Calculated properties

| Compound | Symmetry | Case | Functional | Remark | Result |
|---|---|---|---|---|---|
| dititanium nitride | P42/mnm | P_i center, P pushes one N aside and takes its lattice position, P2 atmosphere at 1 bar, barring compound formation | r²SCAN | not checked against measurements; the lowest interstitial has a host atom off its site, which may take a high barrier to reach; in the undisturbed crystal it would dissolve less, bind to vacancies more strongly and perhaps move faster | log10 of the solubility in P atoms per host atom (400 °C) -2.2; log10 of the solubility in P atoms per host atom (800 °C) -3.1 |
| aluminium | Fm-3m | P_i center, in 1 bar PH3 + 1 bar H2, provided no compound precipitates | RPBE on rescaled r2SCAN geometries | not checked against measurements | log10 of the solubility in P atoms per host atom (100 °C) -29.9; log10 of the solubility in P atoms per host atom (400 °C) -15.8; log10 of the solubility in P atoms per host atom (800 °C) -9.2 |
| tantalum disilicide | P6222 | P_i center, in 1 bar PH3 + 1 bar H2, provided no compound precipitates | r2SCAN+rVV10 on rescaled r2SCAN geometries | not checked against measurements | log10 of the solubility in P atoms per host atom (100 °C) -52.5; log10 of the solubility in P atoms per host atom (400 °C) -29.1; log10 of the solubility in P atoms per host atom (800 °C) -18.0 |
| cobalt metal | P63/mmc | P_i center, ferromagnetic state, in equilibrium with 1 bar PH3 and 1 bar H2, in the absence of compound formation | RPBE | not checked against measurements | log10 of the solubility in P atoms per host atom (100 °C) -24.5; log10 of the solubility in P atoms per host atom (400 °C) -13.0; log10 of the solubility in P atoms per host atom (800 °C) -7.5 |
| Ni2Al3 | P-3m1 | P_i center, P_Al plus the kicked-out Al atom, p_PH3 = p_H2 = 1 bar, competing compounds not considered | r²SCAN | not checked against measurements | log10 of the solubility in P atoms per host atom (100 °C) -10.6; log10 of the solubility in P atoms per host atom (400 °C) -5.5; log10 of the solubility in P atoms per host atom (800 °C) -2.9 |